cubic yttrium oxide [Ia-3, no. 206], point defect Zr$_{Y}$, charge -1, on the Y site with 6 O at 2.25 to 2.33 Å, atom: Zr with 6 O at 2.11 to 2.74 Å, part of the defect; PBEsol ΔSCF on r2SCAN geometries (remark: such values missed their lab check, which had only other elements); Zr 3d core-level binding energy shift relative to substitutional Zr on the Y site in charge state +1 -1.75 eV
baddeleyite-type hafnium oxide, N$_{O}$–Zr$_{Hf}$ complex, charge -1, on the O site with 4 Hf at 2.14 to 2.25 Å, atom: Zr with 6 O at 2.06 to 2.28 Å and 1 N at 2.17 Å, part of the defect; PBEsol ΔSCF on r2SCAN geometries (remark: such values missed their lab check, which had only other elements); Zr 3d core-level binding energy shift relative to substitutional Zr on the Hf site in charge state 0 -0.64 eV
o-phase Hf$_{0.5}$Zr$_{0.5}$O$_2$(100) on an amorphous SiO$_2$ layer, Zr atom (bonded to 1 F at 2.13 Å and 6 O at 2.13 to 2.34 Å; bonded to the added F; 1.6 Å into the orthorhombic Hf0.5Zr0.5O2 from the interface) at an O vacancy with added F (charge 0; spin moment 1 μB; 0.7 Å into the orthorhombic Hf0.5Zr0.5O2 from the interface) in a stack; PBEsol ΔSCF on HSE06 geometries (remark: atoms' shifts narrowly missed their lab check; one small model of the interface; the alloy is an ordered stand-in; the mean of any spin-split line); Zr 3d core-level binding-energy shift relative to the mean line inside the defect-free orthorhombic Hf$_{0.5}$Zr$_{0.5}$O$_2$ -1.16 eV
w-aluminum nitride, Ge$_{Al}$–Zr$_{Al}$ complex, charge 0, atom: Zr with 4 N at 2.01 to 2.14 Å, part of the defect; PBEsol ΔSCF on r2SCAN geometries (remark: such values missed their lab check, which had only other elements); Zr 3d core-level binding energy shift relative to substitutional Zr on the Al site in charge state +1 -0.95 eV
ZrSiO$_4$ (zirconium silicate) [I4$_1$/amd, no. 141], N$_{O}$–V$_{O}$ complex, charge +3, atom: Zr with 6 O at 2.04 to 2.32 Å and 1 N at 2.38 Å, 2.4 Å from the defect; HSE06 ΔSCF on r2SCAN geometries (remark: such values missed their lab check, which had only other elements); Zr 3d binding energy shift with respect to the pristine bulk 0.98 eV
a-ZrO$_2$-coated a-Al$_2$O$_3$, Zr atom (bonded to 6 O at 2.04 to 2.24 Å; 3.6 Å from the defect's centre; 3.6 Å into the amorphous ZrO2 from the interface) at an O vacancy (charge 0; 4.2 Å into the amorphous ZrO2 from the interface) in a stack; HSE06 ΔSCF (remark: atoms' shifts narrowly missed their lab check; one small model of the interface; includes a wider rearrangement of the stack); Zr 3d XPS peak shift toward higher binding energy from the average position inside the amorphous ZrO$_2$ before the defect is introduced -0.64 eV
HfZrO$_4$ (HZO) [Pc, no. 7], C$_{O}$–Ti$_{Hf}$ complex, polar orthorhombic phase, Hf and Zr in alternate (001) planes, charge -2, on the O site with 2 Hf at 2.12 to 2.24 Å and 2 Zr at 2.15 to 2.26 Å, atom: Zr with 6 O at 2.09 to 2.27 Å and 1 C at 2.16 Å, 2.2 Å from the defect; PBEsol ΔSCF on r2SCAN geometries (remark: such values missed their lab check, which had only other elements); Zr 3d binding energy shift with respect to the pristine bulk -1.25 eV
α-quartz silica, Zr$_{Si}$–Cu$_{i}$ complex, charge +1, atom: Zr with 4 O at 1.91 to 2.00 Å, part of the defect; r2SCAN ΔSCF (remark: such values missed their lab check, which had only other elements); Zr 3d core-level binding energy shift relative to substitutional Zr on the Si site in charge state 0 1.02 eV; Zr 3d BE shift due to initial-state effects, relative to the Zr-on-Si defect at q = 0 1.27 eV; Zr 3d XPS shift due to final-state effects (referenced to zirconium substituting for silicon in the 0 charge state) -0.25 eV